DFT results

Q: What does PBE0-D3(BJ)/SMD//B3LYP-D4 give for aqueous Al-N scission with HCl as the etching species (Al(NH₂)₂(NH₃)-NHAl(NH₂)₂(NH₃) cluster for AlN) (3 extra explicit H2O, [preassociated etchant] = 1 M, direct route, no adduct) (remark: this method missed its lab check; includes the metal's uptake of water; the metal may hold too few waters; forms with a further bridge, which can be much lower, were left out)?
A: The Gibbs energy change ΔG for forming the prereaction complex from the separated reactants at 25 °C is -303.9 kJ/mol, the Gibbs free energy of the transition state (Al–Cl formation, Al–N cleavage) relative to the separated reactants at 25 °C is -196.7 kJ/mol and the Gibbs energy ΔG of the post-reactive complex relative to the reactants at infinite separation (25 °C) is -259.4 kJ/mol.

Q: What does PBE0-D3(BJ)/SMD//B3LYP-D4 give for the aqueous cleavage of the Si-O bond of Si(OH)2-O in the ring Si(OH)2O(SiH2O)3 (a cluster model of SiO2) by OH⁻ with N(CH3)4⁺ (extra explicit H2O: 3, etchant: 1 mol/L, preassociated, mechanism: associative) (remark: this method missed its lab check)?
A: The Gibbs energy change ΔG for forming the prereaction complex from the separated reactants at 25 °C is -22.4 kJ/mol, the ΔG at 25 °C from the separated reactants to the first transition state (Si–O bond formation with hydrogen transfer) is 35.8 kJ/mol, the ΔG(INT) vs. separated reactants (adduct, 25 °C) is 4.0 kJ/mol, the ΔG_TS2 relative to the free reactants (Si-O breaking, T = 25 °C) is 24.9 kJ/mol and the Gibbs energy ΔG of the post-reactive complex relative to the reactants at infinite separation (25 °C) is -28.6 kJ/mol.

Task: estimate the ωB97M-V/SMD//B3LYP-D4 result for hydrolysis of the W–O bond in the WO₃ cluster model WO₂(OH)-OWO₂OH by H2O in aqueous solution (6 extra explicit H2O, pure water, hydrolysis reaction) (remark: this method missed its lab check; includes the metal's uptake of water; the metal may hold too few waters; forms with a further bridge, which can be much lower, were left out).
Answer: Gibbs energy change ΔG for forming the prereaction complex from the separated reactants at 25 °C -75.3 kJ/mol, activation free energy ΔG‡ for breaking the W-O bond at 25 °C (referenced to infinitely separated reactants) -23.2 kJ/mol and Gibbs energy ΔG of the post-reactive complex relative to the reactants at infinite separation (25 °C) -38.8 kJ/mol

Q: What does r²SCAN-D4/SMD//B3LYP-D4 give for the Si(OSiH₃)₂(SiH₃)-H cluster (model of silicon's native oxide) with its Si-H bond oxidized by H₂O₂ and NH₃ in aqueous solution (3 extra waters included explicitly, relative to the preassociated etchant at 1 M, multistep oxidation path) (remark: this method missed its lab check)?
A: The Gibbs energy change ΔG for forming the prereaction complex from the separated reactants at 25 °C is 31.5 kJ/mol, the ΔG at 25 °C from the separated reactants to the first transition state (Si–O bond formation with hydrogen transfer) is 31.8 kJ/mol, the ΔG(INT) vs. separated reactants (adduct, 25 °C) is 15.7 kJ/mol, the free energy of the second transition state (H–O bond forming, Si–H and O–O bonds breaking, hydrogen transfer) with respect to the isolated reactants at 25 °C is 23.1 kJ/mol and the Gibbs energy ΔG of the post-reactive complex relative to the reactants at infinite separation (25 °C) is -438.5 kJ/mol.